| Formula | Case | Functional | Remark | Result |
|---|---|---|---|---|
| amorphous SiO2 with 4.1 OH per nm² | reaction Mo(cht)(CO)3 → Mo(cht)(CO)2* + CO (Mo(cht)(CO)3 = tricarbonyl(cycloheptatriene)molybdenum) at a full inhibitor layer of trimethoxy(propyl)silane (bound by Si(nPr)(OMe)3 + H* → SiC5H13O2* + CH4O; 2.8 per nm²), 1.45 nm² cell, gas at 10 Pa | transition-state theory on rev-vdW-DF2//r2SCAN+rVV10 | not checked against measurements; a structure isn't fully relaxed; from a constrained structure, not a true saddle; one patch of a glass that a learned potential made; the final products' energy is unknown; the slab has a lower form; with estimated vibrations | log10 of the net rate per site in s⁻¹, ignoring competing reactions (150 °C) -55.9; log10 of the net rate per site in s⁻¹, ignoring competing reactions (250 °C) -45.5; log10 of the net rate per site in s⁻¹, ignoring competing reactions (350 °C) -38.4 |
| clean TiN(100) | reaction MoF6 → MoF6* (between the inhibitors) at a full inhibitor layer of butanal (bound by butanal → C4H7O* + ½ H2; 5.6 per nm²), at a gas pressure of 10 Pa, in a 1.78 nm² simulation cell | transition-state theory on r2SCAN+rVV10 | not checked against measurements; from a constrained structure, not a true saddle; the adsorbed precursor is ionized, so this holds only at about one per cell; the top may be a constrained point on the way into the layer; with estimated vibrations | log10 of the net rate per site in s⁻¹, ignoring competing reactions (250 °C) 4.2; log10 of the net rate per site in s⁻¹, ignoring competing reactions (400 °C) 4.0; log10 of the net rate per site in s⁻¹, ignoring competing reactions (550 °C) 3.7 |
| amorphous Si3N4 with 4.3 NH2 and 4.3 NH per nm² | reaction RuO4 → RuO4* (in which the surface's Si-N bond parts) at a full inhibitor layer of acetylacetone (enol) (bound by Hacac + NH2* → C5H7O2* + NH3; 3.4 per nm²), less one molecule per cell,, 1.16 nm² cell, gas at 10 Pa | transition-state theory on optB88-vdW//r2SCAN+rVV10 | not checked against measurements; from a constrained structure, not a true saddle; its edge-sharing tetrahedra may be unusually reactive; one patch of a glass that a learned potential made; other bonds change too; the final products' energy is unknown; the slab has a lower form; with estimated vibrations | log10 of the net rate per site in s⁻¹, ignoring competing reactions (150 °C) -43.6; log10 of the net rate per site in s⁻¹, ignoring competing reactions (250 °C) -35.1; log10 of the net rate per site in s⁻¹, ignoring competing reactions (350 °C) -29.3 |
| clean Ru(0001) surface | reaction C5H7O2* + H2 → Hacac + H* at a full inhibitor layer of acetylacetone (enol) (bound by Hacac → C5H7O2* + ½ H2; 2.5 per nm²), at a gas pressure of 10 Pa, in a 1.57 nm² simulation cell | transition-state theory on r2SCAN+rVV10 | this method missed its lab check on layers' densities and losses; the adsorbed molecule has a nearly broken bond; the loss may only thin the layer; with estimated vibrations | log10 of the net rate per site in s⁻¹, ignoring competing reactions (150 °C) -11.5; log10 of the net rate per site in s⁻¹, ignoring competing reactions (250 °C) -7.3; log10 of the net rate per site in s⁻¹, ignoring competing reactions (350 °C) -4.5; log10 of the net rate per site in s⁻¹, ignoring competing reactions (450 °C) -2.5 |
| bare W(110) | reaction SiMe2(C2H4CF3)(NMe2) → C7H15F3NSi* + H* (by C-H scission; SiMe2(C2H4CF3)(NMe2) = (dimethylamino)dimethyl(3,3,3-trifluoropropyl)silane), 1.13 nm² cell, gas at 10 Pa | transition-state theory on optB88-vdW//r2SCAN+rVV10 | r2SCAN+rVV10 missed its lab check on sticking probabilities; assumes that the H is carried off | log10 of the net rate per site in s⁻¹, ignoring competing reactions (150 °C) 4.3; log10 of the net rate per site in s⁻¹, ignoring competing reactions (250 °C) 4.2; log10 of the net rate per site in s⁻¹, ignoring competing reactions (350 °C) 3.8; log10 of the net rate per site in s⁻¹, ignoring competing reactions (450 °C) 3.0 |
| amorphous Al<sub>2</sub>O<sub>3</sub> with a surface F density of 7.2 nm⁻² | reaction [C6H7N]* + MoO2Cl2 → [C6H7N]·MoO2Cl2 at a full inhibitor layer of aniline (bound by aniline → aniline*; 0.9 per nm²), at a gas pressure of 10 Pa, in a 1.11 nm² simulation cell | transition-state theory on rev-vdW-DF2//r2SCAN+rVV10 | not checked against measurements; one patch of a glass that a learned potential made; the slab has a lower form; with estimated vibrations | log10 of the net rate per site in s⁻¹, ignoring competing reactions (250 °C) -8.0; log10 of the net rate per site in s⁻¹, ignoring competing reactions (400 °C) -5.4; log10 of the net rate per site in s⁻¹, ignoring competing reactions (550 °C) -4.3 |
| Si(100)-(2×1), with one H on each dimer atom | reaction [C4H10O3P]* + Ru(tmm)(CO)3 → [C4H10O3P]Ru(tmm)(CO)2* + CO (Ru(tmm)(CO)3 = tricarbonyl(trimethylenemethane)ruthenium) at a full inhibitor layer of butylphosphonic acid (bound by BuPO3H2 + H* → PC4H10O3* + H2; 5.1 per nm²), less one molecule per cell,, 1.18 nm² cell, gas at 10 Pa | transition-state theory on rev-vdW-DF2//r2SCAN+rVV10 | not checked against measurements; from a constrained structure, not a true saddle; with estimated vibrations | log10 of the net rate per site in s⁻¹, ignoring competing reactions (150 °C) -22.6; log10 of the net rate per site in s⁻¹, ignoring competing reactions (250 °C) -18.1; log10 of the net rate per site in s⁻¹, ignoring competing reactions (350 °C) -15.1 |
| clean Mo(110) surface | reaction Ru(EtCp)2 → C14H17Ru* + H* (by C-H scission; Ru(EtCp)2 = bis(ethylcyclopentadienyl)ruthenium) at a full inhibitor layer of aniline (bound by aniline → C6H6N* + ½ H2; 2.6 per nm²), less one molecule per cell,, at a gas pressure of 10 Pa, in a 1.54 nm² simulation cell | transition-state theory on r2SCAN+rVV10 | not checked against measurements; with estimated vibrations | log10 of the net rate per site in s⁻¹, ignoring competing reactions (150 °C) 4.2; log10 of the net rate per site in s⁻¹, ignoring competing reactions (250 °C) 4.1; log10 of the net rate per site in s⁻¹, ignoring competing reactions (350 °C) 4.1 |